{"formula": "SrAgSb", "sg": "P63/mmc", "xc": "r2SCAN+rVV10", "mean Bader basin volume (Sr) [Å³]": 20.1, "mean Bader basin volume (Ag) [Å³]": 25.8, "mean Bader basin volume (Sb) [Å³]": 38.2}
{"formula": "Ca3AgIn12", "sg": "P4/mmm", "xc": "r2SCAN meta-GGA", "resistivity times mean free path along worst axis [×10⁻¹⁶ Ω m²]": 19.7}